DFT results

Compound	Symmetry	Method	Remark	Enthalpy of mixing ΔH_mix from the Aem2 end members GaAl2BN4 and GaSc2BN4 [meV per atom]
AlBGaN4Sc	Aem2	MACE-MPA-0 (machine-learned potential)	doubtful: the cell and its end members may not have kept one structure	78.94